Simulation summary

1. Hf2ZrTiCu4Si8 [I4mm]: GGA-PBEsol (remark: doubtful: it includes the strain energy of another functional's geometry) ΔE_mix vs. P4mm HfZrCu2Si4 and P4mm HfTiCu2Si4 10.38 meV per atom